When a neutral Rh vacancy (site 1 of 4) in SrLa3Rh8 [R3m] (36-atom cell, from the pure elements) is calculated with SevenNet-0 (machine-learned potential), the defect formation enthalpy ΔH_f is 1.62 eV.